GW (G0W0@PBE) predicts that HZO in Pc has a theoretical direct band gap of 5.420 eV.
PET-OMat-S (machine-learned potential) predicts that PbHgSSe in P4/mmm has an enthalpy of formation of -0.3 eV/atom.